{"compound": "fluorinated monoclinic HfO2(-111), with 18.3 F per nm²", "system": "F atom (bonded to B; one of 2 alike) of intact adsorbed BF3, coverage 0.76 per nm²", "method": "PBEsol ΔSCF on r2SCAN+rVV10 geometries", "remark": "its lab check passed, but had no case like this; the surface is metastable, as it has a lower form; a bond of the surface opens", "F 1s core-level binding energy (CLBE, from the surface's pre-adsorption vacuum level, aligned to one measured peak) [eV]": 692.69}